Within r2SCAN+rVV10, YH2Br (space group P-3m1) is found to have a phonon free energy at 50 K of 106 meV atom⁻¹, a phonon free energy at 100 K of 104 meV atom⁻¹, a phonon free energy at 200 K of 93 meV atom⁻¹, a phonon free energy at 298 K of 76 meV atom⁻¹, a phonon free energy at 600 K of -4 meV atom⁻¹ and a phonon free energy at 1000 K of -159 meV atom⁻¹. Electrons in the conduction band of FeMg2SrH8 (space group #164) was studied in r2SCAN+SOC, where its absolute Seebeck coefficient S(T = 900 K) at doping level N = 1e+18 cm⁻³ equals -704 uV/K, its absolute Seebeck coefficient S(T = 900 K) at doping level N = 1e+19 cm⁻³ equals -506 uV/K, its absolute Seebeck coefficient S(T = 900 K) at doping level N = 1e+20 cm⁻³ equals -309 uV/K and its absolute Seebeck coefficient S(T = 900 K) at doping level N = 1e+21 cm⁻³ equals -130 uV/K.